Simulation summary

CaAgTaS4 (Cmcm), La substituting for Ca, 1 in 4 by HSE06 → calculated widest band gap in the vicinity of the Fermi level 2.591 eV, calculated energy of the lowest unoccupied state relative to the highest occupied state 0.000 eV
RbCu2I3 (Pnma), substitutional strontium impurity at the rubidium site (Sr_Rb), 1-in-8 replacement by PBEsol → substitution energy 1.04 eV
sulfuric anhydride (P21/c) by HSE06+D3(BJ) → calculated widest band gap in the vicinity of the Fermi level 7.439 eV, calculated energy of the lowest unoccupied state relative to the highest occupied state 7.439 eV
(101) V5Mo4Rh surface (P4/mmm), 8.9-Å-thick slab by r2SCAN → work function Φ 3.65 eV
Fe2Pd6Cu (Fmmm), (100) surface, 3.9 Å film by r2SCAN → calculated E_gap 0.00 eV
ordered FeCo2In0.25Ga0.75 (Pm-3m) by PBEsol → enthalpy of formation -0.14 eV atom⁻¹
(10-10) BaGdO3 surface (R-3c), 3.6-Å-thick slab by PBEsol (remark: doubtful: the cells may differ in a second way, such as a distortion that only some of them made, so their differences needn't come from the stated change) → E_surf 0.74 J m⁻²
Gd3AlO6 (Cmc21), neutral Al vacancy, 40-atom cell, from the pure elements by HSE06 (remark: doubtful: it includes the strain energy of another functional's geometry) → energy of formation 12.90 eV
LiFeTi2O6 (R3) by r2SCAN (remark: not the ground state) → elastic stiffness coefficient c33 264.4 GPa, elastic stiffness coefficient c44 65.51 GPa, largest on-site spin moment 4.017 μB, Poisson's ratio ν_H in the Hill approximation 0.290, longitudinal acoustic velocity (polycrystalline average) 7.996 km s⁻¹, aggregate shear-wave velocity V_S 4.351 km s⁻¹
(110) RbScO2 surface (I-42d), 8.4-Å-thick slab by HSE06 → electron affinity 1.24 eV
ordered In0.4Al0.6P (C2) by PBEsol (remark: without LO-TO splitting) → highest optical phonon frequency at Γ 436 cm^-1
brucite-type H2CoO2, 2D sheet, 2-layer by r2SCAN → electronic DOS in a window of about ±0.2 eV centered on the Fermi energy 1.003 states/eV per atom, DOS spin polarization near E_F -100 %, largest on-site spin moment 2.707 μB
Hf2ZnIn, (110) slab, with a thickness of about 8 Å by v2-sregTM → work function Φ 4.01 eV
PdCuZnAl (P4mm), (110) surface, 6.4 Å film by TASK → work function Φ 4.42 eV
Ta3MoAs3P (Cm), neutral tantalum vacancy (V_Ta) (site 3 of 3), cell size N_atoms = 24 by PBEsol → electronic DOS in a window of about ±0.4 eV centered on the Fermi energy 0.357 states/eV per atom
(100) BaInP surface (Pnma), 15.2-Å-thick slab by r2SCAN → calculated E_gap 0.00 eV